Calculated properties

Within RPBE//rev-vdW-DF2, the reaction WOCl4(g) + 8/17 (CH3)3CNH2(g) → W(s) + 5/17 CH3CCH(g) + CO(g) + 4/17 N2(g) + 4 HCl(g) (remark: this method missed its lab check, putting depositions too far uphill) is found to have an electronic reaction energy of 4.21 eV, a reaction free energy with each gas at 1 bar (200 °C) of 0.97 eV, a reaction free energy with each gas at 1 bar (300 °C) of 0.40 eV and a reaction free energy with each gas at 1 bar (400 °C) of -0.18 eV.